Calculated properties

| formula | space group | theory | result |
|---|---|---|---|
| Hg5In4Cl4 | C2/m | r2SCAN+rVV10 | states at the Fermi level 0.15 per eV per atom |
| SrPdGe | P213 | r²SCAN | unscreened plasma energy of free electrons 2.47 eV; lowest plasmon 11.96 eV; sunlight absorbed by an opaque piece 47 %; daylight through a 10 nm film 27 %; mean interband ε2 from 800 to 2500 nm 30 |
| NaAuIn$_2$ | No. 63 | r²SCAN | interband ε2 (0.5 eV) 65; interband ε2 (0.75 eV) 39; interband ε2 (1 eV) 35; interband ε2 (1.25 eV) 32; interband ε2 (1.5 eV) 27; interband ε2 (2 eV) 19 |
| Rb$_2$NaAgF$_6$ | No. 225 | r²SCAN | mean Bader basin volume (Rb) 24.5 Å³; mean Bader basin volume (Na) 7.6 Å³; mean Bader basin volume (Ag) 12.1 Å³; mean Bader basin volume (F) 15.2 Å³ |
| PaSbH$_2$ | No. 166 | r²SCAN | quadrupole coupling size (H) 0.039 MHz; highest NQR line (H) 0.029 MHz |
| BaAgBiCl$_6$ | No. 163 | r2SCAN+rVV10 | mean Bader charge (Ag) 0.67 e; mean Bader charge (Ba) 1.62 e; mean Bader charge (Bi) 1.72 e; mean Bader charge (Cl) -0.67 e |
| CaRhPtGa$_2$ | No. 129 | r²SCAN | energy of formation -0.9 eV/atom |
| Ti$_3$IBr$_7$ | No. 1 | HSE | sizes of the largest moments within atomic spheres (Ti) 1.45 μB |
| CaCoAs | No. 129 | r²SCAN | calculated band gap 0.4 eV |
| NiP5O14 | P21/c | r2SCAN+U | magnetisation 0.14 T |
| Pd$_{14}$AuZn | No. 38 | r²SCAN | net moment 0.3 μB/atom |
| Zn$_2$CrF$_6$ | No. 14 | r2SCAN+U | bulk modulus 59 GPa |